Computed values

[BLYP] Ti5Mo3 (space group Pmm2) (remark: doubtful: it includes the strain energy of another functional's geometry): ΔHf = -0.06 eV/atom
[r²SCAN] RuNiSi (space group Pnma): volume = 11.8 A^3/atom